Computed values

pristine GaN (10-10) facet, O atom (in ClMoO2; bonded to Mo) of the adsorbed product of the step MoO2Cl2 → MoO2Cl* + Cl*, 1.01 nm⁻² coverage | r²SCAN on r²SCAN+rVV10 geometries (remark: the product may have lower forms) | net Bader charge of the oxygen atom in the ground state: -0.71 e
α-tin monoxide, interstitial H, charge +1, atom: O with 1 H at 0.99 Å and 3 Sn at 2.24 to 2.34 Å, 1.0 Å from the defect | r²SCAN | net Bader charge on O in the ground state: -1.34 e | Δq_Bader(O) relative to the pristine bulk: -0.02 e
lithium niobate (R3c, #161), isostructural with LiNbO3 | r²SCAN | Bader charge of O (on the site beside 2 Nb and 2 Li): -1.25 e | Bader charge of Nb (on the site beside 6 O): 2.85 e | Bader charge of Li (on the site beside 6 O): 0.90 e
Ru(0001) surface with a 1/4 ML p(2×2) oxygen adlayer in hcp hollow sites, surface O atom (bonded to Ru, and to B of the adsorbate; 0.9 Å above the adsorbate-free surface's top heavy atom) beside reacted BH3 (split into BH2 (on O and Ru) and H (on Ru)), 0.99 nm⁻² coverage | r²SCAN on r²SCAN+rVV10 geometries (remark: other products may be lower) | net Bader charge of the oxygen atom in the ground state: -1.31 e | O Bader charge (core-hole state, incl. hole charge): -0.86 e
hydroxylated wurtzite ZnO(0001), with 5.6 bridging OH per nm², surface O atom (bonded to H and 2 Zn; donating an H bond to O; 0.2 Å above the adsorbate-free surface's top heavy atom; one of 2 alike) beside the adsorbed product of the step O-ZnEt* + H2O → O-Zn(OH)* + C2H6 (earlier: ZnEt2 binds at O-H and loses Et as C2H6), coverage 0.92 per nm² | r²SCAN on r²SCAN+rVV10 geometries (remark: the slab has an unscreened polarization field; the product may have lower forms) | net Bader charge of the oxygen atom in the ground state: -1.32 e | O Bader charge (core-hole state, incl. hole charge): -0.82 e | initial-state ΔBE(O 1s) range across like atoms (max − min): 0.25 eV
α-cristobalite SiO2(101) with 4.9 single silanols per nm², surface O atom (bonded to Si, and to Zn of the adsorbate; 0.3 Å below the adsorbate-free surface's top heavy atom) beside the adsorbed product of the step Zn-O-H* + HfCl4 → Zn-O-HfCl3* + HCl (earlier: ZnMe2 binds at O-H and loses Me as CH4, then H2O replaces the grafted group's Me with OH, releasing CH4), coverage 0.61 per nm² | r²SCAN on r²SCAN+rVV10 geometries (remark: the product may have lower forms) | net Bader charge of the oxygen atom in the ground state: -1.46 e | O Bader charge (core-hole state, incl. hole charge): -0.82 e
amorphous Al2O3 sandwiched between TiN(001) electrodes, O atom (bonded to 3 Al at 1.75 to 1.90 Å; 5.4 Å into the amorphous Al2O3 from the electrode's outer plane) in a stack | r²SCAN (remark: one small model of the interface; the stack has a lower, rebuilt form) | ground-state net Bader charge on the oxygen atom: -1.73 e
bixbyite yttrium oxide, vacancy–F defect pair (V_O–F_O), charge +1, atom: O with 4 Y at 2.22 to 2.32 Å, 2.9 Å from the defect | r²SCAN | net Bader charge on O in the ground state: -1.47 e | Δq_Bader(O) relative to the pristine bulk: 0.00 e
hydroxylated α-Al2O3(0001) surface with 15.3 bridging OH groups per nm², surface O atom (bonded to 2 Al, and to B of the adsorbate; 0.1 Å above the adsorbate-free surface's top heavy atom; one of 2 alike) beside the adsorbed product of the step O-H* + O-BCl2* → (O)2BCl* + HCl (earlier: BCl3 binds at O-H and loses Cl as HCl), 0.73 nm⁻² coverage | r²SCAN on r²SCAN+rVV10 geometries (remark: the product may have lower forms) | net Bader charge of the oxygen atom in the ground state: -1.64 e | O Bader charge (core-hole state, incl. hole charge): -0.94 e | initial-state ΔBE(O 1s) range across like atoms (max − min): 0.10 eV
cuprous oxide (Pn-3m, #224), vacancy–Cl defect pair (V_O–Cl_O), charge +1, atom: O with 4 Cu at 1.83 to 1.85 Å, 3.6 Å from the defect | r²SCAN | net Bader charge on O in the ground state: -1.10 e | Δq_Bader(O) relative to the pristine bulk: 0.00 e
monoclinic hafnium oxide (P21/c, #14), H–Zr defect pair (H_i–Zr_Hf), net charge -1 e | r²SCAN | Q_O (Bader, single atom at r = 3.9 Å from the defect centre): -1.35 e | Q_Hf (Bader, single atom at r = 4.9 Å from the defect centre): 2.64 e
Mo(110)-(2×1) with 0.5 ML of O in threefold hollow sites, surface O atom (bonded to 3 Mo, and to Mo of the adsorbate; 0.1 Å above the adsorbate-free surface's top heavy atom) beside reacted Mo(CO)6 (split into C5MoO5 (on Mo and O) and CO (on Mo)), 0.89 nm⁻² coverage | r²SCAN on r²SCAN+rVV10 geometries (remark: other products may be lower) | net Bader charge of the oxygen atom in the ground state: -1.14 e | O Bader charge (core-hole state, incl. hole charge): -0.79 e
magnesium oxide, Zr-for-Mg substitution, net charge +2 e | r²SCAN | average Bader charge of 6 O atoms 2.1 Å from the defect center: -1.56 e | average Bader charge of 9 Mg atoms 3.1 Å from the defect center: 1.67 e
tetragonal germanium dioxide, vacancy–Ga defect pair (V_O–Ga_Ge), net charge +1 e | r²SCAN | Q_O (Bader, single atom at r = 1.8 Å from the defect centre): -1.27 e | average Bader charge of 2 O atoms 2.1 Å from the defect center: -1.28 e | Q_O (Bader, single atom at r = 2.2 Å from the defect centre): -1.29 e | Q_Ge (Bader, single atom at r = 2.5 Å from the defect centre): 2.50 e | average Bader charge of 5 O atoms 2.9 Å from the defect center: -1.28 e | Q_Ge (Bader, single atom at r = 2.9 Å from the defect centre): 2.50 e
amorphous InGaZnO4 with 6.9 OH per nm², surface O atom (bonded to H and Ga, and to Hf of the adsorbate; 0.7 Å below the adsorbate-free surface's top heavy atom) beside intact adsorbed HfCp(NMe2)3, coverage 0.86 per nm² | r²SCAN on r²SCAN+rVV10 geometries (remark: one small patch, and a learned potential made the glass; the surface is metastable, as it has a lower form) | net Bader charge of the oxygen atom in the ground state: -1.32 e | O Bader charge (core-hole state, incl. hole charge): -0.82 e
clean (-111)-oriented monoclinic ZrO2 surface, surface O atom (bonded to 3 Zr, and to Hf of the adsorbate; 0.4 Å below the adsorbate-free surface's top heavy atom) beside intact adsorbed HfCl4, 0.75 nm⁻² coverage | r²SCAN on r²SCAN+rVV10 geometries (remark: partly dissociated, with a bond stretched by over 18%) | net Bader charge of the oxygen atom in the ground state: -1.33 e | O Bader charge (core-hole state, incl. hole charge): -0.83 e
bare W(110), O atom (in C8H10O2Ru; bonded to C, and to 2 W of the surface) of the adsorbed product of the step Ru(dmbd)(CO)3 → Ru(dmbd)(CO)2* + CO* (dmbd = 2,3-dimethylbutadiene), coverage 0.88 per nm² | r²SCAN on r²SCAN+rVV10 geometries (remark: the product may have lower forms) | net Bader charge of the oxygen atom in the ground state: -1.16 e | O Bader charge (core-hole state, incl. hole charge): -0.77 e | ΔN_Bader of the adsorbate (core-hole state minus ground state, overestimates charge transfer): 0.80
A-lanthanum oxide, Si-for-La substitution, charge +1, atom: O with 1 Si at 1.68 Å and 3 La at 2.41 to 2.42 Å, 1.7 Å from the defect | r²SCAN | net Bader charge on O in the ground state: -1.53 e | Δq_Bader(O) relative to the pristine bulk: -0.17 e
nickel monoaluminide (Pm-3m, #221), interstitial O, additional low-energy O_i geometry, neighbours Al ×2 and Ni ×4, nearest pristine-lattice Al site at 1.43 Å | r²SCAN | net Bader charge of oxygen: -1.55 e | O Bader volume: 9.9 Å3
bare Rh(111) surface, O atom (bonded to H and C, and to Rh of the surface) of intact adsorbed MeOH, 1.01 nm⁻² coverage | r²SCAN on r²SCAN+rVV10 geometries | net Bader charge of the oxygen atom in the ground state: -1.16 e | O Bader charge (core-hole state, incl. hole charge): -1.07 e | ΔN_Bader of the adsorbate (core-hole state minus ground state, overestimates charge transfer): 0.44
gallium arsenide, interstitial O, charge -2, atom: O with 4 Ga at 2.06 Å, part of the defect | r²SCAN | net Bader charge on O in the ground state: -1.22 e
hafnium (P63/mmc, #194), O bound to a monovacancy, O coordinated by 5 Hf | r²SCAN | net Bader charge of oxygen: -1.43 e | O Bader volume: 11.3 Å3
ordered Hf0.5Zr0.5O2 (Pc, #7), H–Al defect pair (H_i–Al_Zr), polar o-phase, (001) planes stacked Hf/Zr/Hf/Zr, q = 0 | r²SCAN | Q_O (Bader, single atom at r = 3.6 Å from the defect centre): -1.33 e | Q_Hf (Bader, single atom at r = 4.1 Å from the defect centre): 2.65 e
H-terminated 4H-SiC(0001) (one H per surface Si), O atom (in OH; bonded to H, and to Si of the surface; accepting an H bond from O) of reacted O2 (split into 2 × OH (with H from the slab, on Si)), 1.02 nm⁻² coverage | r²SCAN on r²SCAN+rVV10 geometries (remark: other products may be lower) | net Bader charge of the oxygen atom in the ground state: -1.46 e | O Bader charge (core-hole state, incl. hole charge): -0.86 e | ΔN_Bader of the adsorbate (core-hole state minus ground state, overestimates charge transfer): 0.20